Calculated properties

compound & symmetry & functional & photon energy hν at the 1 per micron onset of direct absorption [eV] & calculated absorption onset relative to the band gap [eV] & photon energy hν at the 10 per micron onset of direct absorption [eV] & linear absorption coefficient (direct transitions, 589 nm) [per μm] & maximum theoretical PV efficiency for a 0.5-micrometer-thick absorber (direct absorption only) [%] \\
\hline
LiGa$_{4}$VO$_{8}$ & C2/m & r²SCAN+U shifted to the HSE06 gap & 3.40 & 0.54 & 5.15 & 0.00 & 1.0 \\